Sc5PdNi4 (P4/mmm, No. 123) | SevenNet-0 (machine-learned potential) (remark: without LO-TO splitting) | top zone-centre optical mode 214 cm-1
manganese(II) nitride (P4/mmm, No. 123), Fe dopant on a Mn site (5-fold site), 1 in 24 | HSEsol | net magnetic moment of the simulation cell (spin only) 0.990 μ_B | maximum local spin moment 3.861 μ_B
Hf2Nb2VC5 (R3m, No. 160), Mo dopant on a vanadium site, 1 in 4 | PBEsol | substitution energy E_sub 0.60 eV
Ba8Pt2Pd3 (C2/m, No. 12) | optB88-vdW | electronic density of states near the Fermi level (within about 0.4 eV) 0.513 states/eV per atom
Sc4CSe2S (Cmmm, No. 65) | HISS | calculated band gap Eg 0.00 eV
LiAuS2 (C2/m, No. 12), (100) surface, 13.4 Å film | HSE06 (remark: doubtful: two programs disagree under PBEsol) | smallest interatomic separation 2.350 Å
CsVCl6 (C2/m) | r²SCAN (remark: doubtful) | directionally averaged hole effective mass (harmonic mean) 2.144 m_0
Ti3Cu3O (Fd-3m, No. 227), In dopant on a Cu site (12-fold site), 1 in 12 | PBEsol (remark: doubtful: the average over energy may be far from the value at the Fermi level itself, and can even change the other way) | electronic density of states near the Fermi level (within about 0.4 eV) 0.871 states/eV per atom
MnCo4 (I4/m, No. 87), (110) surface, 7.7 Å film | PBEsol | E_vac − EF 4.45 eV
CsLiCd3O4 (Cm, No. 8), neutral missing Cd atom (site 1 of 3), 27-atom cell, from the pure elements | HSE06 (remark: doubtful: it includes the strain energy of another functional's geometry) | defect formation enthalpy ΔHf 5.00 eV
Hf2CrSi2 (P4/mbm, No. 127), Cu dopant on a Cr site, 1 in 6 | HSE06 | substitution energy E_sub -0.91 eV
CoPt2 (P-62m, No. 189) | r²SCAN | electronic density of states near the Fermi level (within about 0.4 eV) 0.830 states/eV per atom | electron spin polarization in an energy window around EF -61.58 % | maximum local spin moment 2.312 μ_B